1. BN [F-43m], interstitial Al, charge +1: r2SCAN + T-matrix (remark: not checked against measurements; the defect's scattering is probably a little low; a charged defect's resonance can depend on the cell's size) frequency of the lowest phonon-scattering resonance, sharp or broad, determined from scattering phase shifts 5.8 THz
2. zinc-blende GeSi [F-43m], interstitial Pt, ordered model, neutral: r2SCAN + T-matrix (remark: not checked against measurements; the real, disordered material conducts heat much less well; rough, as an atom is too loosely held to be harmonic) frequency of the lowest phonon-scattering resonance, sharp or broad, determined from scattering phase shifts 1.0 THz
3. 4H-SiC [P6<sub>3</sub>mc], P at an interstitial site, 4H polytype, charge state +3: HSE06 (partly with r2SCAN force constants) + T-matrix (remark: not checked against measurements; the defect's scattering is probably a little low; a charged defect's resonance can depend on the cell's size; from a small supercell, whose images affect the defect strongly) frequency of the lowest phonon-scattering resonance, sharp or broad, determined from scattering phase shifts 7.6 THz
4. w-AlN, Na replacing Al, net charge -2 e: r2SCAN + T-matrix (remark: not checked against measurements; the defect's scattering is probably a little low; a charged defect's resonance can depend on the cell's size) frequency of the lowest phonon-scattering resonance, sharp or broad, determined from scattering phase shifts 5.5 THz
5. wurtzite ZnO [P63mc], Au on Zn's site, charge +1, Au relaxed off the site: PBEsol (partly with r2SCAN force constants) + T-matrix (remark: not checked against measurements; the defect's scattering is probably a little low; a charged defect's resonance can depend on the cell's size; sensitive to a small gap between the defect's levels) frequency of the lowest phonon-scattering resonance, sharp or broad, determined from scattering phase shifts 2.0 THz
6. corundum-type Ga<sub>2</sub>O<sub>3</sub>, Li at an interstitial site, net charge +1 e: HSE06 (partly with r2SCAN force constants) + T-matrix (remark: not checked against measurements; the defect's scattering is probably a little low; a charged defect's resonance can depend on the cell's size) frequency of the lowest phonon-scattering resonance, sharp or broad, determined from scattering phase shifts 8.3 THz
7. rock salt MgO, Ti replacing Mg, +1 charge state with 1 unpaired e⁻: r2SCAN + T-matrix (remark: not checked against measurements; the defect's scattering is probably a little low; a charged defect's resonance can depend on the cell's size; leaves out scattering by the defect's spin or reorientation) frequency of the lowest phonon-scattering resonance, sharp or broad, determined from scattering phase shifts 13 THz
8. rutile GeO2 [P42/mnm], Hf on Ge's site, neutral: PBEsol (partly with r2SCAN force constants) + T-matrix (remark: not checked against measurements) frequency of the lowest phonon-scattering resonance, sharp or broad, determined from scattering phase shifts 1.7 THz
9. C [Fd-3m], interstitial Cu, charge -2, 1 unpaired electron: PBEsol (partly with r2SCAN force constants) + T-matrix (remark: not checked against measurements; leaves out scattering by the defect's spin or reorientation; from a small supercell, whose images affect the defect strongly) frequency of the lowest phonon-scattering resonance, sharp or broad, determined from scattering phase shifts 2.9 THz
10. wurtzite BeO [P63mc], S on O's site, neutral: r2SCAN + T-matrix (remark: not checked against measurements) frequency of the lowest phonon-scattering resonance, sharp or broad, determined from scattering phase shifts 9.0 THz
11. zinc blende BP, As replacing P, zero net charge: r2SCAN + T-matrix (remark: not checked against measurements) frequency of the lowest phonon-scattering resonance, sharp or broad, determined from scattering phase shifts 6.3 THz
12. diamond cubic Si [Fd-3m], O on Si's site, charge -1, 1 unpaired electron, O relaxed off the site, like an interstitial beside a vacancy: PBEsol (partly with r2SCAN force constants) + T-matrix (remark: not checked against measurements; leaves out scattering by the defect's spin or reorientation; from a small supercell, whose images affect the defect strongly; rough, as an atom is too loosely held to be harmonic; sensitive to a small gap between the defect's levels) frequency of the lowest phonon-scattering resonance, sharp or broad, determined from scattering phase shifts 2.2 THz
13. zinc blende InP, Au at an interstitial site, net charge +1 e: r2SCAN + T-matrix (remark: not checked against measurements; the defect's scattering is probably a little low; a charged defect's resonance can depend on the cell's size) frequency of the lowest phonon-scattering resonance, sharp or broad, determined from scattering phase shifts 1.0 THz
14. beta-Si<sub>3</sub>N<sub>4</sub> [P6<sub>3</sub>/m], H replacing N, N(2c) site on the C<sub>3</sub> axis, q = 0, H off-center after relaxation: PBEsol (partly with r2SCAN force constants) + T-matrix (remark: not checked against measurements; this method makes the pure crystal's conductivity far too high; rough, as an atom is too loosely held to be harmonic) frequency of the lowest phonon-scattering resonance, sharp or broad, determined from scattering phase shifts 4.6 THz